Simulation summary

Formula, System, Method, Remark, Result
bare W(110), "ordered monolayer of the phosphonic acid C8H19O3P (R-PO(OH)2 → RPO3H* + ½ H2, R = octyl), 4.04 molecules per nm², 2 per cell", rev-vdW-DF2, this kind of calculation missed its lab check; such changes were mostly too negative, work function shift ΔΦ on coating -2.92 eV
surface-hydroxylated alpha-Al2O3(0001) with bridged OH groups at an areal density of 15.3 nm⁻², "ordered monolayer of the aminosilane C12H29NSi (O-H* + R-SiMe2(NMe2) → O-SiMe2R* + HNMe2, R = octyl), coverage 2.56 molecules nm⁻², 2 per surface cell", rev-vdW-DF2, this kind of calculation missed its lab check; such changes were mostly too negative, "ΔWF upon coating (vacuum-level offset, band bending not included) 0.32 eV"
bare (101)-oriented anatase TiO2 substrate, "ordered monolayer of the carboxylic acid C3H6O2 (R-COOH → RCOO* + H*, R = ethyl, H* on a surface anion), coverage 5.17 molecules nm⁻², 2 per surface cell", rev-vdW-DF2, "this kind of calculation missed its lab check; such changes were mostly too negative; protons moved, so the layer isn't quite the equation's product", "ΔWF upon coating (vacuum-level offset, band bending not included) -1.74 eV"
(100) face of bare copper, "ordered monolayer of the phosphonic acid C11H25O3P (R-PO(OH)2 → RPO3H* + ½ H2, R = undecyl), coverage 3.94 molecules nm⁻², 1 per surface cell", BEEF-vdW on rev-vdW-DF2 geometries, this kind of calculation missed its lab check; such changes were mostly too negative, work function shift ΔΦ on coating -1.14 eV
bare monoclinic HfO2(-111), "ordered monolayer of the carboxylic acid C7H6O2 (R-COOH → RCOO* + H*, R = phenyl, H* on a surface anion), 2.29 molecules per nm², 1 per cell", BEEF-vdW on rev-vdW-DF2 geometries, this kind of calculation missed its lab check; such changes were mostly too negative, "ΔWF upon coating (vacuum-level offset, band bending not included) -1.79 eV"
bare monoclinic WO3(001), "ordered monolayer of the amine C6H7N (R-NH2 → RNH2*, R = phenyl), 3.69 molecules per nm², 2 per cell", BEEF-vdW on rev-vdW-DF2 geometries, this kind of calculation missed its lab check; such changes were mostly too negative, "ΔWF upon coating (vacuum-level offset, band bending not included) -1.68 eV"
(111) face of bare silver, "ordered monolayer of the carboxylic acid C5H10O2 (R-COOH → RCOO* + ½ H2, R = butyl), coverage 5.56 molecules nm⁻², 2 per surface cell", BEEF-vdW on rev-vdW-DF2 geometries, this kind of calculation missed its lab check; such changes were mostly too negative, work function shift ΔΦ on coating -0.06 eV
(0001) face of bare cobalt, "ordered monolayer of the phosphonic acid C11H23O3P (R-PO(OH)2 → RPO3H* + ½ H2, R = undec-10-enyl), coverage 3.17 molecules nm⁻², 1 per surface cell", r²SCAN+rVV10 on rev-vdW-DF2 geometries, this kind of calculation missed its lab check; such changes were mostly too negative, work function shift ΔΦ on coating -0.99 eV
bare (100) surface of TiN, "ordered monolayer of the phosphonic acid C10H6F17O3P (R-PO(OH)2 → RPO3H* + ½ H2, R = 1H,1H,2H,2H-perfluorodecyl), coverage 3.2 molecules nm⁻², 2 per surface cell", r²SCAN+rVV10 on rev-vdW-DF2 geometries, this kind of calculation missed its lab check; such changes were mostly too negative, work function shift ΔΦ on coating 1.74 eV
(0001) face of bare ruthenium, "ordered monolayer of the phosphonic acid C12H11O3P (R-PO(OH)2 → RPO3H* + ½ H2, R = biphenyl-4-yl), coverage 4.54 molecules nm⁻², 2 per surface cell", r²SCAN+rVV10 on rev-vdW-DF2 geometries, this kind of calculation missed its lab check; such changes were mostly too negative, work function shift ΔΦ on coating -2.81 eV
bare monoclinic ZrO2(-111) substrate, "ordered monolayer of the thiol C11H24S (R-SH → RS* + H*, R = undecyl, H* on a surface anion), coverage 2.25 molecules nm⁻², 1 per surface cell", optB88-vdW on rev-vdW-DF2 geometries, this kind of calculation missed its lab check; such changes were mostly too negative, "ΔWF upon coating (vacuum-level offset, band bending not included) -0.70 eV"
α-quartz SiO2(0001) surface with a geminal silanol density of 9.7 nm⁻², "ordered monolayer of the aminosilane C12H29NSi (O-H* + R-SiMe2(NMe2) → O-SiMe2R* + HNMe2, R = octyl), coverage 1.95 molecules nm⁻², 2 per surface cell", optB88-vdW on rev-vdW-DF2 geometries, this kind of calculation missed its lab check; such changes were mostly too negative, "ΔWF upon coating (vacuum-level offset, band bending not included) -0.91 eV"